DFT results

| compound | system | theory | d(Cl–Ge) at the TS (bond formed) [Å] | d(Si–Ge) at the TS (bond formed) [Å] | d(Si–Cl) at the TS (bond cleaved) [Å] | lower bound on the imaginary frequency of the transition state [cm-1] |
|---|---|---|---|---|---|---|
| otherwise clean Ge(001)-2×1 with its in-plane lattice constant strained by +1.5% | reaction SiH2Cl* → SiH2* + Cl* (decomposition of an adsorbed fragment; the group's Cl moves to a surface Ge atom that is three or more bonds from its site, and its Si atom bonds to a surface Ge atom that is two bonds from its site) at the two atoms of one dimer (Ge-SiH2Cl and Ge-Cl), 2.64 nm² cell | r2SCAN+rVV10 | 2.41 | 2.91 | 2.66 | 198 |